Computed values

Calculations on F on O's site in amorphous In-Ga-Zn oxide (In:Ga:Zn = 2:1:1) with HSE06 (relaxed in HSE06) (remark: a learned potential made the glass; not checked against measurements) yield a standard deviation over sites of the Fermi level, counted upwards from the conduction band minimum, at which the ion takes two electrons and parts into a neutral O vacancy and a distant ion (charge +1) of 0.11 eV.
Calculations on fluorine incorporated in place of oxygen in a low-density amorphous InGaZnO4 network (mass density 5.53 g/cm³) with HSE06 (relaxed in HSE06) (remark: a learned potential made the glass; not checked against measurements; some of the neutral vacancies are shallow in r2SCAN, and may ionise in a larger cell) yield a standard deviation over sites of the Fermi level, counted upwards from the conduction band minimum, at which the ion takes two electrons and parts into a neutral O vacancy and a distant ion (charge +1) of 0.19 eV.